{"compound": "Ag2P7", "space_group": "No. 12", "method": "r2SCAN", "elastic constant (C11) [GPa]": 107, "elastic constant (C12) [GPa]": 36.7, "elastic constant (C13) [GPa]": 37.1, "elastic constant (C22) [GPa]": 110, "elastic constant (C23) [GPa]": 25.1, "elastic constant (C33) [GPa]": 134}
{"compound": "PtAg3", "space_group": "No. 221", "method": "r2SCAN", "elastic constant (C11) [GPa]": 164, "elastic constant (C12) [GPa]": 123, "elastic constant (C44) [GPa]": 52.9}
{"compound": "Ir3Zn2", "space_group": "No. 166", "method": "r2SCAN", "elastic constant (C11) [GPa]": 457, "elastic constant (C12) [GPa]": 156, "elastic constant (C13) [GPa]": 156, "elastic constant (C33) [GPa]": 453, "elastic constant (C44) [GPa]": 71.7, "elastic constant (C14) [GPa]": -23.9}
{"compound": "BaAgAuSiTe4", "space_group": "C2", "method": "r2SCAN+rVV10", "remark": "elastically unstable", "elastic constant (C11) [GPa]": 62.5, "elastic constant (C12) [GPa]": 19.7, "elastic constant (C13) [GPa]": 23.8, "elastic constant (C22) [GPa]": 34.8, "elastic constant (C23) [GPa]": 20.1, "elastic constant (C33) [GPa]": 60.4}